monoclinic ordered SnSe1.25S0.75 [Cm] by PET-MAD-S 1.6 (machine-learned potential) => lowest optical phonon at the zone centre (negative if imaginary) 55.49 cm⁻¹
trigonal ordered Cs0.5K0.5Br [P-3m1], biaxially strained by +1.5% in the (0001) plane by DFT-PBE => lowest optical phonon at the zone centre (negative if imaginary) 44.95 cm⁻¹, mean electronic relative permittivity 2.504
WC-type molybdenum monocarbide by MACE-MPA-0 (machine-learned potential) => lowest optical phonon at the zone centre (negative if imaginary) 441.3 cm⁻¹
Nb2AlC MAX phase [P63/mmc], at 6 GPa by PET-MAD-S 1.6 (machine-learned potential) => lowest optical phonon at the zone centre (negative if imaginary) 90.50 cm⁻¹
CdCl2-type NiCl2 [R-3m], -1% biaxial strain in the (0001) plane by PET-OMat-S+D3(BJ) (machine-learned potential) => lowest optical phonon at the zone centre (negative if imaginary) 171.3 cm⁻¹
GaAl2PAs2 [P3m1], -1% biaxial strain in the (0001) plane by DFT-PBEsol => lowest optical phonon at the zone centre (negative if imaginary) 60.19 cm⁻¹, mean electronic relative permittivity 10.13, long-wavelength refractive index (mean over directions) 3.184
orthorhombic barium titanate (BaTiO3) [Amm2] by DFT-PBEsol => lowest optical phonon at the zone centre (negative if imaginary) -73.84 cm⁻¹, mean electronic relative permittivity 6.136, long-wavelength refractive index (mean over directions) 2.477 [expt.: refractive index 2.395 (orthorhombic, at 589 nm, least principal value); BaTiO3 (P4mm): electronic permittivity 5.76 (square of refractive index)]
In2AlP3 [P3m1], +1% biaxial strain in the (11-20) plane by DFT-PBE => lowest optical phonon at the zone centre (negative if imaginary) 50.81 cm⁻¹